AgRuH2Cl8 (P-1) | r2SCAN+rVV10 | ⟨V<sub>Bader</sub>⟩(Ag) 18.5 Å3 | ⟨V<sub>Bader</sub>⟩(Ru) 12.0 Å3 | ⟨V<sub>Bader</sub>⟩(H) 3.3 Å3 | ⟨V<sub>Bader</sub>⟩(Cl) 28.3 Å3
monoclinic Cs<sub>3</sub>NaU<sub>2</sub>Se<sub>6</sub> (C2/m) | r2SCAN+rVV10 | electric field gradient (EFG) V<sub>zz</sub> at sodium nuclei 0.32 ×10²¹ V/m² | EFG asymmetry parameter η at the Na site 0.49 | Na NQCC (absolute value) 0.796 MHz | maximum sodium nuclear quadrupole resonance (NQR) frequency 0.414 MHz
triclinic C<sub>11</sub>H<sub>14</sub>Ag<sub>2</sub>I<sub>3</sub>NS<sub>2</sub> (P-1) | r2SCAN+rVV10 | calculated minimum direct energy gap 2.29 eV | calculated electronic band gap E<sub>g</sub> with SOC included 2.11 eV
Nb2VCo3 (P63/mmc) | r²SCAN | volume 13.2 A^3/atom